perovskite CaTiO3 with 1 C for Ti in 8 formula units, stress-free, space group P1 | LDA (remark: not checked against measurements) | calculated Eg 2.6 eV
polar orthorhombic (Pca21) HfO2 with Y on 6.25% of the cation sites and compensating vacancies on 1.56% of the O sites, (001) film at -3% biaxial strain, one quasi-random Hf30Y2O63 cell, uniform polarization reversal through the tetragonal structure | HSE06 on r²SCAN+rVV10 geometries | calculated Eg (at the transition state) 5.3 eV
ZnO:Ca (16.7 cat%), layered hexagonal structure with the layers fixed flat, stress-free, one quasi-random Zn40Ca8O48 cell | r²SCAN (remark: the same calculation in HSE06 missed its lab check) | calculated Eg (counting any defect levels) 1.8 eV
polar orthorhombic (Pca21) HfO2 with S on 3.12% of the anion sites, stress-free, Hf32O62S2 cell, uniform polarization reversal through the tetragonal structure | HSE06 on r²SCAN+rVV10 geometries (remark: the tetragonal structure is distorted) | calculated Eg (at the transition state) 3.8 eV
Cr-doped wurtzite GaN with Cr on 4.17% of cation sites, stress-free, one quasi-random Ga46Cr2N48 cell | HSE (remark: this method missed its lab check) | calculated Eg (counting any defect levels) 2.0 eV
BaTiO₃/BaZrO₃ superlattice (perovskite structure, (001) orientation), 1 and 1 cation planes in turn, stress-free, space group Amm2 | HSE06 on r²SCAN+rVV10 geometries (remark: not checked against measurements) | calculated Eg 4.3 eV
Mg-Ti co-doped h-BN-like AlN (16.7% Mg, 16.7% Ti of cation sites), constrained to be planar, clamped to the wurtzite phase's (0001) plane at +1% biaxial strain, one quasi-random Al32Mg8Ti8N48 cell | HSE06 on r²SCAN+rVV10 geometries (remark: this method missed its lab check) | calculated Eg (counting any defect levels) 1.4 eV
perovskite CaTiO₃:Sr,Zr (2 Sr_Ca + 2 Zr_Ti per 8 f.u.), one quasi-random cell, stress-free, space group Cc | HSE06 on r²SCAN+rVV10 geometries (remark: not checked against measurements) | calculated Eg 4.2 eV
Mg-doped wurtzite BeO with Mg on 8.33% of cation sites, stress-free, one quasi-random Be44Mg4O48 cell, lowest unconstrained path found for polarization reversal in 48 formula units | HSE06 on r²SCAN+rVV10 geometries | calculated Eg (at the transition state) 8.4 eV
ZrO₂:Se in the polar Pca21 orthorhombic phase, 1.56% anion-site substitution, stress-free, Zr32O63Se cell, uniform polarization reversal with the polar and spacer layers swapping roles | HSE06 on r²SCAN+rVV10 geometries | calculated Eg (at the transition state) 4.4 eV
polar orthorhombic (Pca21) HfO2 with Ce on 12.5% of the cation sites, clamped to the polar phase's (001) plane at +2% biaxial strain, in its own lowest orientation, one quasi-random Hf28Ce4O64 cell | HSE06 on r²SCAN+rVV10 geometries (remark: not checked against measurements) | calculated Eg (counting any defect levels) 3.8 eV
Lu-doped antipolar orthorhombic Pbca HfO₂ with 6.25% Lu on the cation sites and 1.56% charge-compensating O vacancies on the O sites, clamped to the polar phase's (001) plane at -2% biaxial strain, in its own lowest orientation, one quasi-random Hf30Lu2O63 cell | r²SCAN+rVV10 (remark: not checked against measurements) | calculated Eg (counting any defect levels) 3.9 eV
polar orthorhombic (Pca21) Hf0.5Zr0.5O2 with uncompensated vacancies on 3.12% of the O sites, (111) film at +2% biaxial strain, one quasi-random Hf16Zr16O62 cell, uniform polarization reversal with oxygen crossing the cation planes, through Pbcm | HSE06 on r²SCAN+rVV10 geometries | calculated Eg (at the transition state) 2.5 eV
α-In₂Se₃-type GaInS₂Se monolayer, atomic planes S/Ga/Se/In/S from bottom to top, relaxed from a polar start, fourfold metal below and sixfold above | HSE06 on r²SCAN+rVV10 geometries (remark: not checked against measurements; another form is lower than the polar one) | calculated Eg 1.3 eV
wurtzite GaN with Sr on 4.17% of the cation sites and Hf on 4.17% of the cation sites, stress-free, one quasi-random Ga44Sr2Hf2N48 cell | HSE06 on r²SCAN+rVV10 geometries (remark: this method missed its lab check) | calculated Eg (counting any defect levels) 2.9 eV
Er-doped polar orthorhombic HfO₂ (Pca2₁) with Er on 6.25% of cation sites and charge-compensating vacancies on 1.56% of O sites, (111) film at 0% biaxial strain, one quasi-random Hf30Er2O63 cell, uniform polarization reversal with the polar and spacer layers swapping roles | HSE06 on r²SCAN+rVV10 geometries (remark: 4f levels left out) | calculated Eg (at the transition state) 5.4 eV
wurtzite GaN with Mg on 25% of the cation sites and W on 8.33% of the cation sites, stress-free, one quasi-random Ga32Mg12W4N48 cell, uniform polarization reversal through the layered hexagonal structure | HSE06 on r²SCAN+rVV10 geometries | calculated Eg (at the transition state) 0.9 eV
bilayer of GaSe-type GaInS2 (S-Ga-In-S from the bottom) on HfSe2 in AbC AccA stacking, sites lettered from the bottom, anions in capitals, strained to a common lattice | HSE06 on r²SCAN+rVV10 geometries (remark: not checked against measurements) | calculated Eg 1.2 eV
Hf₀.₅Zr₀.₅O₂:Se in the polar Pca21 orthorhombic phase, 6.25% anion-site substitution, stress-free, one quasi-random Hf16Zr16O60Se4 cell, uniform polarization reversal with oxygen crossing the cation planes, through Pbcm | HSE06 on r²SCAN+rVV10 geometries | calculated Eg (at the transition state) 2.8 eV
Sc-doped polar orthorhombic HfO₂ (Pca2₁) with Sc on 12.5% of cation sites and charge-compensating vacancies on 3.12% of O sites, clamped to the polar phase's (111) plane at -2% biaxial strain, in its own lowest orientation, one quasi-random Hf28Sc4O62 cell | LDA (remark: not checked against measurements) | calculated Eg (counting any defect levels) 3.9 eV
(La,Nb)-codoped HfO₂ in the non-polar Pbcn phase, with La on 6.25% and Nb on 6.25% of cation sites, clamped to the polar phase's (001) plane at -2% biaxial strain, in its own lowest orientation, one quasi-random Hf28La2Nb2O64 cell | HSE06 on r²SCAN+rVV10 geometries (remark: not checked against measurements) | calculated Eg (counting any defect levels) 5.0 eV
polar o-phase of ZrO₂ (Pca2₁), (011) film at +2% biaxial strain, uniform polarization reversal through the tetragonal structure | HSE06 on r²SCAN+rVV10 geometries | calculated Eg (at the transition state) 5.8 eV
a 4-layer stack of GaSe in AbbA CaaC AbbA BccB stacking, sites lettered from the bottom, anions in capitals | optB86b-vdW (remark: not checked against measurements) | calculated Eg 1.1 eV
polar orthorhombic HfO₂ (space group Pca2_1) with 3.12% of the cations replaced by Y and 3.12% by V, stress-free, one quasi-random Hf30YVO64 cell | HSE (remark: not checked against measurements) | calculated Eg (counting any defect levels) 3.4 eV
Li-Ti co-doped h-BN-like GaN (8.33% Li, 16.7% Ti of cation sites), constrained to be planar, stress-free, one quasi-random Ga36Ti8Li4N48 cell | HSE06 on r²SCAN+rVV10 geometries (remark: this method missed its lab check) | calculated Eg (counting any defect levels) 2.1 eV